According to MACE-MPA-0 (machine-learned potential), a neutral missing Mg atom (VMg) in ReMgSr$_2$O$_6$ (Fm$\bar{3}$m, #225) (40-atom cell, from the pure elements) has a defect formation enthalpy ΔH$_f$ of 3.92 eV.
At the DFT (PBEsol) level, a neutral Sc-on-Y antisite (ScY) (site 1 of 2) in ScLuY$_2$O$_6$ (R3, #146) (30-atom cell, from the pure elements) shows a defect formation enthalpy ΔH$_f$ of 0.31 eV.
At the DFT (PBE) level, a neutral missing Al atom (VAl) (next to 4 As) in AlGa$_2$NAs$_2$ (Pm, #6) (24-atom cell, from the pure elements) shows a defect formation enthalpy ΔH$_f$ of 2.30 eV.
According to DFT (PBEsol), a neutral missing W atom (VW) in AlW$_2$N (P6$_3$/mmc, #194) (32-atom cell, from the pure elements) has a defect formation enthalpy ΔH$_f$ of 0.20 eV.
At the DFT (LDA) level, a neutral Si vacancy in Co3NiSi8 (Pm-3m) (24-atom cell, from the pure elements) (remark: doubtful: it includes the strain energy of another functional's geometry) shows a defect formation enthalpy ΔH$_f$ of 2.90 eV.
According to DFT (PBE), a neutral missing Al atom (VAl) (site 3 of 3) in Al$_2$GaP$_3$ (C222, #21) (24-atom cell, from the pure elements) (remark: doubtful: it includes the strain energy of another functional's geometry) has a defect formation enthalpy ΔH$_f$ of 4.64 eV.
According to MACE-MPA-0+D3(BJ) (machine-learned potential), a neutral Sb vacancy (site 1 of 2) in InSbSeTe2 (Cm) (30-atom cell, from the pure elements) has a defect formation enthalpy ΔH$_f$ of 1.42 eV.
At the DFT (PBE) level, a neutral Ge-on-Si antisite (next to 2 Ge, 2 Si and 8 Ti) in Ti4Si3Ge (P2/m) (32-atom cell, from the pure elements) shows a defect formation enthalpy ΔH$_f$ of 0.14 eV.